Computed values

crystal  symmetry  system  theory  remark  top optical phonon [cm⁻¹]
Cd3Zn2Se3STe  Cm  +2% uniaxial strain along [010]  CHGNet 0.3.0+D3(BJ) (machine-learned potential)  without LO-TO splitting  238